Calculated properties

| crystal | case | theory | remark | result |
|---|---|---|---|---|
| Al–Si–O glass (25 at.% Al, 12.5 at.% Si and 62.5 at.% O) | zinc dopant on an aluminum site, site-averaged | r2SCAN | the same calculation in HSE06 failed its lab check; a learned potential made the glass | ε(1−/0) − E_v 0.37 eV |
| amorphous In10S71Se19 | - | r2SCAN+rVV10 | a learned potential made the glass | dielectric constant (electronic part) 5.69; total static dielectric constant 8.10 |
| Ta₀.₉₄Ga₀.₀₆O₂.₄₄ glass | - | r2SCAN+rVV10 | a learned potential made the glass | mass per unit volume 7.124 g/cc; Young's modulus E 86.644 GPa; average number of nearest neighbors per cation 5.444; average nearest-neighbor bond length 1.942 angstrom; formation energy E_f -2.968 eV/atom |
| In–Ga–Zn–O glass (14.3 at.% In, 14.3 at.% Ga, 14.3 at.% Zn and 57.1 at.% O) | platinum interstitial, site-averaged | HSE06 | this method failed its lab check; a learned potential made the glass; only 2 of 6 sites gave a value | effective correlation energy U for charge state 0 1.23 eV |
| Al–O glass (40 at.% Al and 60 at.% O) | aluminum self-interstitial | HSE06 | this method missed its lab check; a learned potential made the glass; only 2 of 6 sites gave a value | SD of vertical charge transition level from E_VBM across defect sites (q: +2 → +1) 0.53 eV |
| amorphous Zr73Al27 | - | r2SCAN | a learned potential made the glass | ρ_KG(300 K) 174 micro-ohm cm |
| Si₀.₆₅Na₀.₂₂Ba₀.₁₃O₁.₅₄ glass | - | r2SCAN+rVV10 | a learned potential made the glass | Cahill–Pohl κ_min at room temperature 0.83 W/(m K); Cahill-Pohl minimum thermal conductivity at high temperature 0.90 W/(m K); longitudinal elastic wave speed 4.55 km s⁻¹; shear sound velocity 2.67 km s⁻¹ |
| Ge₀.₂₃Sb₀.₄₇Te₀.₃ glass | - | r2SCAN+rVV10 | a learned potential made the glass | harmonic c_V at 500 K 0.220 J/g·K; harmonic c_V at 600 K 0.221 J/g·K |
| Ge₀.₂₂Si₀.₂₅Te₀.₅₃ glass | - | r2SCAN+rVV10 | a learned potential made the glass | ⟨Z*⟩ of Ge 1.54 e; ⟨Z*⟩ of Si 1.28 e; ⟨Z*⟩ of Te -1.24 e |
| Al₀.₄₉Zr₀.₂K₀.₁₇B₀.₁₄O₁.₄₃ glass | - | r2SCAN with HSE06's shift | a learned potential made the glass | calculated optical band gap (Tauc) 5.637 eV; real part of the refractive index at 633 nm 1.697 |
| glassy Zr₀.₆₂W₀.₃₈ | - | r2SCAN | a learned potential made the glass | ρ_KG(300 K) 142 micro-ohm cm |
| Al₀.₈₆Zr₀.₁₄O₁.₅₇ glass | - | r2SCAN | a learned potential made the glass | static relative permittivity ε_r 11.184 |